Simulation summary

Crystal  Symmetry  System  experiment  Functional  Remark  Result
ordered InTe₀.₂₅Se₀.₃₇₅S₀.₃₇₅  P3m1  -1.6% uniaxial strain along [1-100]  -  optB88-vdW  doubtful: the smearing may have much effect on the result  calculated E_gap 0.00 eV
Ga2Al3N4As  Imm2  -  -  MACE-MPA-0 (machine-learned potential)  -  Debye temperature from elastic constants 540.1 K
Al3P2As  Imm2  -  -  PET-MAD-S 1.6 (machine-learned potential)  without LO-TO splitting  highest Γ-point phonon frequency 430 1/cm
RbLiAu2  P4/mmm  -  -  PBEsol  without LO-TO splitting  highest Γ-point phonon frequency 295 1/cm
Hf₃Zr₂CN₄  Immm  +2.4% biaxial strain in the (001) plane  -  PBEsol  -  density of electronic states g(E) within roughly 0.2 eV on either side of the Fermi level 0.289 states/eV per atom; energy difference ΔE with respect to the unstrained lattice 22.03 meV atom⁻¹; average of the two in-plane principal stresses (tension taken as positive) 12.31 GPa
Mo₂Ta₂TiSe₁₀  P3m1  -  -  vdW-DF-cx  -  average volume per atom 21.1 Å3/atom
4H-SiC  P63mc  +1% biaxial strain in the (0001) plane  unstrained SiC (cubic, F-43m): smallest direct gap 6.0 eV (300 K)  HSE06@PBE  -  calculated lowest direct bandgap 4.422 eV
ordered BeCdSe₀.₅Te₁.₅  C2  -  -  PBE  -  electron band mass 0.16 mₑ
HfMo3N4  P2/m  -  -  PBE  -  density of electronic states g(E) within roughly 0.2 eV on either side of the Fermi level 0.453 states/eV per atom
InAl₅N₆  Cm  +2.4% biaxial strain in the (100) plane  -  revTPSS  -  electron band mass 0.25 mₑ
NbAg  Cmmm  -  -  optB88-vdW  -  transverse acoustic velocity vT in polycrystalline form 2.055 km/s; Debye temperature from elastic constants 263.2 K
NaCu₃OS  R3m  -  -  HSE06  -  calculated E_gap 3.26 eV